DFT results

According to DFT-PBEsol, Al4SnGeTe2 (space group I-4, No. 82) (ε_[110] = -1.2%, uniaxial) has a hole conductivity effective mass (directional harmonic mean) of 0.184 m0, a strain energy of 0.957 meV/atom and an axial stress under uniaxial loading (tensile positive) of -0.877 GPa.
At the optPBE-vdW level, Nb3Co3Cu4 (space group P3m1) shows an electronic DOS in a window of about ±0.2 eV centered on the Fermi energy of 0.903 states/eV per atom, a spin polarization around the Fermi energy of -40.47 % and a largest atomic spin magnetic moment of 1.610 μB.
According to DFT-PBEsol, Pb2CdZnSe4 (space group Pmmm, No. 47) has an electronic DOS in a window of about ±0.2 eV centered on the Fermi energy of 0.202 states/eV per atom.
According to r²SCAN+rVV10, PtZrSnSe6 (space group P-31m, No. 162) has an energy difference ΔE with respect to the P312 ordered configuration of -60.30 meV/atom.
According to OFR2, Zr2CrWTa4C8 (space group P-1) (+3% biaxial strain in the (001) plane) has an electronic DOS in a window of about ±0.4 eV centered on the Fermi energy of 0.350 states/eV per atom, a spin polarization around the Fermi energy of 2.29 % and a largest atomic spin magnetic moment of 2.459 μB.
At the DFT-PBEsol level, Mn2PdNiSb2 (space group R3m, No. 160) ((0001) in-plane biaxial strain of -1%) shows a cell volume per atom of 17.6 Å3/atom.
According to SevenNet-l3i5 (machine-learned potential), Co6IrPt (space group P4/mmm) has a cell volume per atom of 11.7 Å3/atom.
According to DFT-r2SCAN, LuIn2 (space group P6/mmm, No. 191) has a cell volume per atom of 24.1 Å3/atom.
At the DFT-HSE06 level, pyrite-type GeN2 (ε_[111] = -3%, uniaxial) shows a cell volume per atom of 8.2 Å3/atom.
According to DFT-PBEsol, Na2O (space group R-3m, No. 166) has a ρ_calc of 2.071 g cm⁻³, a ⟨dNN⟩ of 2.326 Å, an a-axis lattice constant of 3.756 Å, a lattice parameter c of 24.40 Å and a Na-site bond length averaged over the 3 nearest neighbours of 2.329 Å. In the lab, Na2O (Fm-3m) shows a density of 2.39 g/cm³ (298 K).
According to r²SCAN+D3(BJ), HfTiPtS6 (space group P3m1, No. 156) has an a-axis lattice constant of 3.528 Å, a lattice parameter c of 16.77 Å, a ρ_calc of 5.639 g cm⁻³ and a ⟨dNN⟩ of 2.448 Å.
According to DFT-HSE06, LaPdPb2 (space group Cmcm, No. 63) has a calculated bandgap energy of 0.00 eV.
At the DFT-HSE06 level, Mg4ZnSSe4 (space group P1, No. 1) shows a calculated direct band gap of 3.508 eV and a hole conductivity effective mass (directional harmonic mean) of 0.521 m0.
At the DFT-r2SCAN level, Ag5Zn4 (space group I4/mmm, No. 139) shows a formation energy from the elements of 0.00 eV atom⁻¹.
According to GW (G0W0 from PBE), h-BN (space group P63/mmc) (+1.5% uniaxial strain along [1-100]) has a calculated bandgap energy of 5.01 eV. In the lab, unstrained BN (hexagonal, P63/mmc) shows a band gap of 5.95 eV (single crystal, direct, estimated from experiment).
At the vdW-DF3-opt2 level, SrCu2O2 (space group I41/amd, No. 141) shows a cell volume per atom of 14.5 Å3/atom.
At the DFT-PBEsol level, CoCuIn (space group I4mm, No. 107) (4 GPa) shows an electronic DOS in a window of about ±0.2 eV centered on the Fermi energy of 0.650 states/eV per atom and a mean Fermi velocity ⟨vF⟩ of 3.032 10⁵ m/s.
At the DFT-PBEsol level, Hf4Fe4Au2Rh2AlIn3 (space group Fmm2) (remark: doubtful) shows a cell volume per atom of 16.0 Å3/atom.
At the DFT (LDA) level, C2H5Cl (space group P21/c) (at 2 GPa) shows a calculated direct band gap of 5.142 eV.
At the DFT-PBEsol level, AlO (space group Imm2, No. 44) (fixed GaO cell) shows a transverse wave speed cT in a polycrystalline solid of 4.355 km s⁻¹ and a Debye temperature derived from elastic moduli of 581.8 K.
At the WC level, NaBaHgBi (space group F-43m) (+1.5% biaxial strain in the (111) plane) (remark: doubtful) shows a hole conductivity effective mass (directional harmonic mean) of 0.210 m0.
According to DFT-HSE06, Sr5N2SeS (space group Cm, No. 8) has a cell volume per atom of 25.9 Å3/atom.
According to DFT (LDA), Sb4S3Se2Te (space group P3m1, No. 156) (ε_[1-100] = +1.5%, uniaxial) has a cell volume per atom of 25.6 Å3/atom.
At the PET-OMat-S (machine-learned potential) level, Cu9ZnGa2 (space group P4/mmm) shows a Hill shear modulus of 41.05 GPa, a Young's modulus (Voigt–Reuss–Hill average) of 110.4 GPa, an elastic stiffness c11 of 142.9 GPa, an elastic stiffness c12 of 106.5 GPa, an elastic stiffness c13 of 106.9 GPa and an elastic stiffness c33 of 143.0 GPa.